Calculated properties

Formula  Symmetry  Functional  Bulk modulus [GPa]
RbVN2  Fd-3m  PET-MAD-S 1.6 (machine-learned potential)  114
VRh2Ga  P4/mmm  PET-OMat-S (machine-learned potential)  197
CaIrGaAl  R3m  MACE-MPA-0 (machine-learned potential)  67
NbFeP  Pnma  GGA-PBEsol  271